DFT results

crystal, system, theory, remark, shortest C_ads–Cu_surf bond distance [angstrom], shortest N_ads–Cu_surf bond distance [angstrom], shortest H_ads–Cu_surf bond distance [angstrom], shortest Si_ads–O_surf bond distance [angstrom], maximum change in Si–N bond length upon adsorption [angstrom], maximum change in Si–H bond length upon adsorption [angstrom]
SiH2(NEt2)2 adsorbed on bare Cu2O(111), "coverage 0.81 per nm², intact", r2SCAN+rVV10, "at best metastable, as a reacted form is lower in r2SCAN+rVV10", 2.36, 1.95, 1.88, 1.77, 0.227, 0.046